- Pt5S2Se8 (space group P-3m1), neutral Se on the S site (SeS), 45-atom cell, from the pure elements: r2SCAN (remark: doubtful: it includes the strain energy of another functional's geometry) E_form 0.0 eV
- Cu2Cd3Sn3O8 (space group C2), neutral O vacancy (VO) (next to 1 Cu and 1 Sn), 32-atom cell, from the pure elements: r2SCAN E_form 3.3 eV